Formula, Case, Theory, Remark, Result
reaction Ru(hfac)2(CO)2* + O* → Ru(hfac)(CO)2* + CF3C(O)2CHC(CF3)O* on Ru(0001) precovered with 5.0 O per nm², "1.59 nm² cell, hfac: hexafluoroacetylacetonate", r2SCAN+rVV10//rev-vdW-DF2, "the same calculation in rev-vdW-DF2 missed its lab check on clean surfaces' barriers; only an estimate, as no saddle converged", ΔE‡ from the separately adsorbed reactants 2.57 eV
reaction Ir(EtCp)(chd)* + O* → Ir(EtCp)* + cyclo[CH(O)CHCH2CH2CHCH]* on Ir(111) precovered with 5.0 O per nm², "1.61 nm² cell, chd: 1,3-cyclohexadiene", optB88-vdW//rev-vdW-DF2, "the same calculation in rev-vdW-DF2 missed its lab check on clean surfaces' barriers; an adsorbed state may be short-lived; the barrier may be too high, as the path starts above the reactants' lowest state; a lower path, on which other bonds change too, may exist; the barrier may be too low, as DFT didn't follow the whole path; the path may rise further; only an estimate, as no saddle converged", ΔE‡ from the separately adsorbed reactants 2.40 eV
the reaction BH3* + I* → BH2* + HI* on Mo(110) precovered with 6.2 I per nm², 1.12 nm² cell, RPBE//rev-vdW-DF2, "the barrier may be too high, as the path starts above the reactants' lowest state", ΔE‡ from the separately adsorbed reactants 1.74 eV; reverse barrier referenced to the products adsorbed separately 0.04 eV
reaction Rh(C2H4)2(Cp)* + H* → Rh(C2H4)2* + CpH* on Rh(100), -, optB88-vdW//rev-vdW-DF2, "the same calculation in rev-vdW-DF2 missed its lab check; an adsorbate's ring lies on the surface, and has nearly left its metal; the path may rise further; the barrier may be far too high, as the path may not begin at the reactant's lowest pose; only an estimate, as no saddle converged", ΔE‡ from the separately adsorbed reactants 0.98 eV
Al(CH3)2(a) + WBr5(a) → Al(CH3)2Br(a) + WBr4(a) on a W(110) surface, -, r2SCAN+rVV10//rev-vdW-DF2, the same calculation in rev-vdW-DF2 missed its lab check; the saddle is mainly another motion than the bond's breaking; a reactant or product has no intact minimum; further bonds break past the saddle, ΔE‡ from the separately adsorbed reactants 0.27 eV
reaction MoH* + H* → Mo* + H2* on Mo/Si-terminated tetragonal MoSi2(110), -, RPBE//rev-vdW-DF2, -, ΔE‡ from the separately adsorbed reactants 0.34 eV
"I abstraction by adsorbed Al(N(CH3)2)3 from CuI* on Al/Cu-terminated η2-CuAl(001) (lattice axes ordered b < c < a), forming Al(N(CH3)2)3I* and Cu*", -, r2SCAN+rVV10//rev-vdW-DF2, "the same calculation in rev-vdW-DF2 missed its lab check; the barrier may be too low, as DFT didn't follow the whole path", ΔE‡ from the separately adsorbed reactants 1.34 eV
reaction Ni(tmeda)Cl* + Al(CH3)3Cl* → Ni(tmeda)(CH3)Cl* + Al(CH3)2Cl* on Al/Ni-terminated NiAl(110), tmeda: tetramethylethylenediamine, RPBE//rev-vdW-DF2, "a lower minimum lies just before the saddle; only an estimate, as no saddle converged; further bonds break past the saddle", ΔE‡ from the separately adsorbed reactants 1.54 eV
the reaction Hf(NH2)F3* + H* → Hf(NH2)F2* + HF* on Hf/N-terminated HfN(100), -, rev-vdW-DF2, "this method missed its lab check; a lower path, on which other bonds change too, may exist; freeing the products takes more than this barrier; a much lower path may exist; the saddle is mainly another motion than the bond's breaking; a reactant or product has no intact minimum", ΔE‡ from the separately adsorbed reactants 3.08 eV
the reaction Cu(P(CH3)3)(acac)* + H* → Cu(P(CH3)3)* + Hacac* on Al-terminated θ-CuAl2(001) precovered with 16.4 H per nm², "1.83 nm² cell, Hacac: acetylacetone (enol), acac: acetylacetonate", optB88-vdW//rev-vdW-DF2, "the same calculation in rev-vdW-DF2 missed its lab check on clean surfaces' barriers; the surface itself rearranges; a bond is so stretched that an adsorbate may be little more than its pieces; the layer rearranges into a higher form than its reference, and a lower one may exist; an adsorbed state may be short-lived; it may split as it lands; the barrier may be far too high, as the path may not begin at the reactant's lowest pose; may include a further rebuilding of the surface; only an estimate, as no saddle converged", ΔE‡ from the separately adsorbed reactants 2.28 eV
reaction NiCl* + H* → Ni* + HCl* on Ni/Si-terminated NiSi(010) (axes b < a < c), -, r2SCAN+rVV10//rev-vdW-DF2, the same calculation in rev-vdW-DF2 missed its lab check; the surface itself rearranges, ΔE‡ from the separately adsorbed reactants 1.78 eV
the reaction WCl6* + Si* → WCl5* + SiCl* on Si-terminated tetragonal WSi2(112) precovered with 14.5 Si per nm², 1.24 nm² cell, optB88-vdW//rev-vdW-DF2, the same calculation in rev-vdW-DF2 missed its lab check on clean surfaces' barriers; the layer rearranges into a lower form than its reference; an adsorbed state may be short-lived; the surface itself rearranges; the search may have missed a lower arrangement of the layer, ΔE‡ from the separately adsorbed reactants 1.08 eV
hydrogen abstraction from H2O2* by iPr-amd* yielding OOH* and HiPr-amd* on the (0001) surface of cobalt, "HiPr-amd: N,N'-diisopropylacetamidine, iPr-amd: N,N'-diisopropylacetamidinate", r2SCAN+rVV10//rev-vdW-DF2, "the same calculation in rev-vdW-DF2 missed its lab check; the path may rise further; only an estimate, as no saddle converged; a reactant or product has no intact minimum; further bonds break past the saddle", ΔE‡ from the separately adsorbed reactants 0.30 eV
NH3* + Br* → NH2* + HBr* on Al-terminated D0₂₃-ZrAl3(110), -, optB88-vdW//rev-vdW-DF2, the same calculation in rev-vdW-DF2 missed its lab check, ΔE‡ from the separately adsorbed reactants 1.59 eV
elementary step SiCH3* + H* → CH4* + Si* on CoSi2(110) with mixed Co/Si termination, -, rev-vdW-DF2, this method missed its lab check, ΔE‡ from the separately adsorbed reactants 2.12 eV
the reaction RuCl2(CO)3* + AlH2* → RuCl(CO)3* + AlH2Cl* on Al/Ru-terminated RuAl(110), -, rev-vdW-DF2, this method missed its lab check, ΔE‡ from the separately adsorbed reactants 0.80 eV
the reaction Ni(tmeda)Cl2* + B* → Ni(tmeda)Cl* + BCl* on Ni(111), tmeda: tetramethylethylenediamine, optB88-vdW//rev-vdW-DF2, "the same calculation in rev-vdW-DF2 missed its lab check; the path may rise further; only an estimate, as no saddle converged", ΔE‡ from the separately adsorbed reactants 0.15 eV
reaction IrF6* + Al* → IrF5* + AlF* on Al/Ir-terminated IrAl(110) precovered with 3.9 Al per nm², cell cross-section 1.02 nm^2, r2SCAN+rVV10//rev-vdW-DF2, the same calculation in rev-vdW-DF2 missed its lab check on clean surfaces' barriers; an adsorbed state may be short-lived; it may split as it lands; the saddle is mainly another motion than the bond's breaking; further bonds break past the saddle, ΔE‡ from the separately adsorbed reactants 0.43 eV
the reaction MoF6* + SiH3* → MoF5* + SiH3F* on Si-terminated Mo5Si3(110), -, optB88-vdW//rev-vdW-DF2, "the same calculation in rev-vdW-DF2 missed its lab check; a lower path, on which other bonds change too, may exist; further bonds break past the saddle", ΔE‡ from the separately adsorbed reactants 1.67 eV
the reaction Si3H8* + I* → SiH3SiH2SiH2* + HI* on Si-terminated Mo3Si(110) precovered with 5.9 I per nm², 1.35 nm² cell, rev-vdW-DF2, "this method missed its lab check on clean surfaces' barriers; it may split as it lands; the layer rearranges into a higher form than its reference, and a lower one may exist", ΔE‡ from the separately adsorbed reactants 1.92 eV
Al(CH3)_ads + H_ads → Al_ads + CH4_ads on the (111) surface of platinum, -, optB88-vdW//rev-vdW-DF2, the same calculation in rev-vdW-DF2 missed its lab check, ΔE‡ from the separately adsorbed reactants 1.50 eV